First-principles data

According to transition-state theory on optB88-vdW//r2SCAN+rVV10, the reaction Hf(NMe2)4 → C8H23HfN4* + H* (by C-H scission; Hf(NMe2)4 = tetrakis(dimethylamido)hafnium) at a full inhibitor layer of phenol (bound by phenol → C6H5O* + ½ H2; 2.7 per nm²) on bare W(110) (1.48 nm² cell, gas at 10 Pa) (remark: not checked against measurements; a product has no bond to the surface, and might desorb; with estimated vibrations) has a lg(k_rev/s⁻¹), T = 250 °C of 11.1.
At the transition-state theory on rev-vdW-DF2//r2SCAN+rVV10 level, the reaction Mo(CO)6 → Mo(CO)5* + CO* at a full inhibitor layer of ethanol (bound by EtOH → C2H5O* + ½ H2; 6.7 per nm²) on bare TiN(100) (1.78 nm² cell, gas at 10 Pa) (remark: not checked against measurements; from a constrained structure, not a true saddle; with estimated vibrations) shows a lg(k_rev/s⁻¹), T = 250 °C of 3.2.
At the transition-state theory on HSE06-D3(BJ)//r2SCAN+rVV10 level, the reaction C6H6O3P* + H* → C6H6 + HO3P* at a full inhibitor layer of phenylphosphonic acid (bound by PhPO3H2 + OH* → PC6H5O3* + H* + H2O; 3.3 per nm²) on a-HfO2 slab with 6.7 surface OH per nm² (slab cell with a surface area of 1.19 nm²) (remark: r2SCAN+rVV10 missed its lab check on layers' densities and losses; one patch of a glass that a learned potential made; other bonds change too) shows a lg(k_rev/s⁻¹), T = 250 °C of 7.7, a k_B T² d ln k_des/dT for the gaseous product at 250 °C of 0.58 eV and a log10(k_des/s⁻¹) of the gaseous product at 250 °C of 9.9.
At the transition-state theory on rev-vdW-DF2//r2SCAN+rVV10 level, the reaction RuO4 → RuO4* (between the inhibitors) at a full inhibitor layer of thiophene (bound by thiophene → C4H3S* + ½ H2; 4.7 per nm²) on bare Cu(111) (1.48 nm² cell, gas at 10 Pa) (remark: not checked against measurements; from a constrained structure, not a true saddle; the inhibitors move aside, over an unknown barrier; the top may be a constrained point on the way into the layer; with estimated vibrations) shows a lg(k_rev/s⁻¹), T = 250 °C of 1.8 and a log10 of the reactive sticking coefficient at 250 °C of -3.7.
According to transition-state theory on rev-vdW-DF2//r2SCAN+rVV10, the reaction O-H* + WCl5 → O-WCl4* + HCl at a full inhibitor layer of acetylacetone (enol) (bound by Hacac + OH* → C5H7O2* + H2O; 3.6 per nm²), less one molecule per cell, on a-Al2O3 slab with 7.2 surface OH per nm² (1.11 nm² supercell, gas pressure 10 Pa) (remark: not checked against measurements; a product has no bond to the surface, and might desorb; a surface atom is drawn up, over an unknown barrier; from a constrained structure, not a true saddle; one patch of a glass that a learned potential made; the slab has a lower form; the top may be a constrained point on the way into the layer; with estimated vibrations) has a lg(k_rev/s⁻¹), T = 400 °C of 4.0.
At the transition-state theory on optB88-vdW//r2SCAN+rVV10 level, the reaction Hf(NMe2)4 → C8H23HfN4* + H* (by C-H scission, on the surface's metal atoms; Hf(NMe2)4 = tetrakis(dimethylamido)hafnium) at a full inhibitor layer of aniline (bound by aniline → C6H6N* + ½ H2; 4.0 per nm²) on 0.25 ML O(hcp)/Ru(0001) in the (2×2) phase (1.76 nm² supercell, gas pressure 10 Pa) (remark: not checked against measurements; a product has no bond to the surface, and might desorb; with estimated vibrations) shows a lg(k_rev/s⁻¹), T = 250 °C of 8.1.